DFT results

We ran rev-vdW-DF2//r²SCAN+rVV10 on N2H4 on an a-Si3N4 slab with 4.3 NH2 and 4.3 NH per nm² (coverage 0.86 per nm², intact) (remark: not checked against measurements; one small patch, and a learned potential made the glass; the surface is metastable, as it has a lower form) and found that its adsorption energy (negative if bound) is -0.80 eV. We ran ωB97M-V//r²SCAN+rVV10 on Si(OEt)4 adsorbed on bare bixbyite In2O3(111) (coverage 0.56 per nm², intact) (remark: not checked against measurements) and found that its adsorption energy (negative if bound) is -2.42 eV. When CH3I adsorbed on the Co/Si-terminated CoSi(100) surface is calculated with rev-vdW-DF2 (remark: this method missed its lab check), the adsorption energy E_ads (negative = bound) is -1.03 eV and the E_f [CH4(g)/HI(g)/H2(g) reference] is -0.37 eV. We ran rev-vdW-DF2 on octafluorocyclobutane adsorbed on bare RuAl(110) (coverage 1.00 per nm², intact) (remark: the same calculation in r2SCAN+rVV10 missed its lab check) and found that its adsorption energy (negative if bound) is -0.28 eV. We ran RPBE//rev-vdW-DF2 on N2O on Ru(0001) with preadsorbed ethylbenzene (1.3 molecules/nm²) (1.59 nm² cell, PhEt: ethylbenzene) (remark: the same calculation in rev-vdW-DF2 missed its lab check on clean surfaces) and found that its adsorption energy E_ads (negative = bound) is -0.35 eV. We ran r²SCAN+rVV10//rev-vdW-DF2 on Si2H6 on acac-precovered Ir(111) (1.9 acac/nm²) (1.61 nm² cell, acac: acetylacetonate) (remark: the same calculation in rev-vdW-DF2 missed its lab check on clean surfaces; an adsorbed state may be short-lived; only a state on top of the layer, and a chemisorbed one may have been missed; it may split as it lands) and found that its adsorption energy E_ads (negative = bound) is -0.28 eV. When SiH3(NiPr2) adsorption complex on hydroxylated rutile SnO2(110) (4.7 terminal OH/nm², 4.7 bridging OH/nm²) (coverage 0.78 per nm², intact) is calculated with r²SCAN+rVV10 (remark: not checked against measurements; depends on the slab's thickness; at best metastable, as a reacted form is lower in r2SCAN+rVV10), the adsorption energy (negative if bound) is -0.63 eV. When cyclic surface species [CH2CH2CH2CH2CH2CH2] on the Al termination of Al3Ti(110) is calculated with RPBE//rev-vdW-DF2 (remark: the same calculation in rev-vdW-DF2 missed its lab check), the adsorption energy E_ads (negative = bound) is 0.18 eV and the formation energy referenced to gas-phase CH4 and H2 is 4.90 eV. We ran r²SCAN+rVV10//rev-vdW-DF2 on Al(CH3)Cl2 adsorbed on Al/Rh-terminated RhAl(110) (remark: the same calculation in rev-vdW-DF2 missed its lab check; some starts fell apart, so it may be short-lived) and found that its adsorption energy E_ads (negative = bound) is -2.07 eV and its formation energy (reference phases: Al(s), CH4(g), HCl(g), H2(g)) is -3.62 eV. We ran CCSD(T)-corrected RPA+rSE//r²SCAN+rVV10 on SiCl4 adsorbed on hydroxylated α-quartz SiO2(0001) with 9.7 geminal OH groups per nm² (coverage 0.70 per nm², intact) (remark: not checked against measurements) and found that its adsorption energy (negative if bound) is -0.30 eV. When atomic N/Pt(111), clean surface (coverage 0.94 per nm²) is calculated with rev-vdW-DF2 (remark: the same calculation in r2SCAN+rVV10 missed its lab check), the adsorption energy (negative if bound) is -4.93 eV and the E(adsorbate/surface) − E(surface) − ½E(N2) is 0.23 eV. We ran HSE06-D3//r²SCAN+rVV10 on adsorbed HCHO on the hydroxylated (-111) surface of monoclinic ZrO2, with 4.5 bridging OH groups per nm² (coverage 0.75 per nm², intact) (remark: not checked against measurements; a bond of the surface opens) and found that its adsorption energy (negative if bound) is -1.59 eV. We ran r²SCAN+rVV10 on NbCl5 adsorbate on a bare germanium (100) substrate, p(2×2) buckled-dimer surface (coverage 0.78 per nm², intact) (remark: this method missed its lab check; partly dissociated, with a bond stretched by over 18%) and found that its adsorption energy (negative if bound) is -1.92 eV. We ran rev-vdW-DF2 on N2H4 on Mo(110) with preadsorbed ethylbenzene (1.7 molecules/nm²) (1.75 nm² cell, PhEt: ethylbenzene) (remark: this method missed its lab check on clean surfaces; the search may have missed a lower arrangement of the layer) and found that its adsorption energy E_ads (negative = bound) is -1.29 eV. We ran vdW-DF2 on 1,2,4-triazole adsorbed on bare RuO2(110) (coverage 0.85 per nm², intact) (remark: the same calculation in r2SCAN+rVV10 missed its lab check) and found that its adsorption energy (negative if bound) is -1.83 eV. When adsorbed HCl on an isolated S-deficient MoS2 monolayer, one out of every 16 upper-face S atoms being absent (coverage 0.72 per nm², intact) is calculated with r²SCAN+rVV10 (remark: not checked against measurements), the adsorption energy (negative if bound) is -0.24 eV. We ran rev-vdW-DF2//r²SCAN+rVV10 on pyrrole adsorbed on bare Cu2O(111) (coverage 0.81 per nm², intact) (remark: the surface is metastable, as it has a lower form) and found that its adsorption energy (negative if bound) is -1.51 eV. We ran rev-vdW-DF2//r²SCAN+rVV10 on atomic hydrogen on fluorine-terminated silicon (100) (2×1) with one fluorine per dimer atom (coverage 0.85 per nm²) (remark: not checked against measurements; a bond of the surface opens) and found that its adsorption energy (negative if bound) is -1.51 eV and its E(adsorbate/surface) − E(surface) − ½E(H2) is 0.92 eV. We ran optB88-vdW//rev-vdW-DF2 on SiHCl3 adspecies on the Si termination of NbSi2(10-12) (remark: the same calculation in rev-vdW-DF2 missed its lab check; some starts fell apart, so it may be short-lived) and found that its adsorption energy E_ads (negative = bound) is -0.50 eV and its E_f [HCl(g)/SiH4(g)/H2(g) reference] is -3.00 eV. We ran rev-vdW-DF2//r²SCAN+rVV10 on SiMe3(NHSiMe3) adsorbed on AlN(0001), with NH2 on three in four of the top Al atoms and NH3 on the rest (coverage 1.00 per nm², intact) (remark: not checked against measurements; the slab has an unscreened polarization field) and found that its adsorption energy (negative if bound) is -0.54 eV. We ran r²SCAN+rVV10 on SiMe3(NMe2) adsorbed on bare Ni(111) (coverage 1.20 per nm², intact) (remark: this method missed its lab check) and found that its adsorption energy (negative if bound) is -1.18 eV. When trisilylamine adsorbed on Si0.5Ge0.5(100), with OH on each dimer's Si and H on its Ge, on alternate sides of the row (coverage 0.82 per nm², intact) is calculated with RPBE-D3//r²SCAN+rVV10 (remark: not checked against measurements; one random arrangement of the alloy), the adsorption energy (negative if bound) is -0.55 eV. We ran HSE06-D3//r²SCAN+rVV10 on WF6 adsorbed on the hydroxylated (010) surface of β-Ga2O3 bearing 5.8 terminal OH/nm² and 5.8 bridging OH/nm² (coverage 0.73 per nm², intact) (remark: not checked against measurements; at best metastable, as a reacted form is lower in r2SCAN+rVV10; a bond of the surface opens) and found that its adsorption energy (negative if bound) is -1.09 eV. We ran RPBE//rev-vdW-DF2 on CO2 adsorbed on Si-terminated CoSi2(111) (remark: the same calculation in rev-vdW-DF2 missed its lab check) and found that its adsorption energy E_ads (negative = bound) is 0.07 eV and its E_f [H2O(g)/CH4(g)/H2(g) reference] is 2.09 eV.